Simulation summary

* BaFe2GeSe6 (P21212): r2SCAN maximum magnetic moment on an individual atom 3.44 Bohr magnetons, μ_0M_s 0.00 T, energy of the lowest non-ferromagnetic order relative to the ferromagnetic state -490 meV per magnetic atom
* aluminum ruthenium oxide Al2RuO5 (#52): r2SCAN maximum magnetic moment on an individual atom 0.87 Bohr magnetons, μ_0M_s 0.00 T, magnitude of the spin polarization at the Fermi level 0.00 %, energy of the lowest non-ferromagnetic order relative to the ferromagnetic state -47 meV per magnetic atom
* calcium nickel oxide CaNiO2 (#15): r²SCAN+U maximum magnetic moment on an individual atom 1.69 Bohr magnetons, μ_0M_s 0.00 T, energy of the lowest non-ferromagnetic order relative to the ferromagnetic state -7 meV per magnetic atom
* gold chromium sulfide AuCrS2 (#194): HSE06 maximum magnetic moment on an individual atom 2.83 Bohr magnetons, μ_0M_s 0.00 T, energy of the lowest non-ferromagnetic order relative to the ferromagnetic state -5 meV per magnetic atom
* Sr3MnO5 (Immm): r²SCAN+U maximum magnetic moment on an individual atom 2.57 Bohr magnetons, μ_0M_s 0.00 T, energy of the lowest non-ferromagnetic order relative to the ferromagnetic state -44 meV per magnetic atom
* strontium niobium oxide Sr2Nb2O5 (#123): r2SCAN maximum magnetic moment on an individual atom 0.31 Bohr magnetons, μ_0M_s 0.00 T, magnitude of the spin polarization at the Fermi level 0.00 %, energy of the lowest non-ferromagnetic order relative to the ferromagnetic state -5 meV per magnetic atom
* ScMgNi5 intermetallic (#160): r2SCAN (remark: the magnetic order is undecided) maximum magnetic moment on an individual atom 0.51 Bohr magnetons, μ_0M_s 0.11 T, magnitude of the spin polarization at the Fermi level 23 %
* calcium ruthenium oxide CaRu2O6 (#162): r2SCAN maximum magnetic moment on an individual atom 1.43 Bohr magnetons, μ_0M_s 0.00 T, energy of the lowest non-ferromagnetic order relative to the ferromagnetic state -159 meV per magnetic atom